DFT results

Within GGA-PBE, tetragonal LuScAs (P4/nmm) is found to have an enthalpy of formation of -0.97 eV atom⁻¹.
Within vdW-DF3-opt2, rhombohedral Hg2TiI6 (R-3) is found to have an enthalpy of formation of -0.45 eV atom⁻¹.
Within r2SCAN+U, orthorhombic FeO(OH) (ferric oxyhydroxide) (Pca2_1) is found to have an enthalpy of formation of -1.48 eV atom⁻¹. Measurements on Fe2O3(H2O) (phase not stated) find a formation enthalpy of -267.2 kcal/mol (298 K).
rhombohedral LiTbMgHg4 (R3m) was studied in r2SCAN meta-GGA, where its enthalpy of formation equals -0.35 eV atom⁻¹.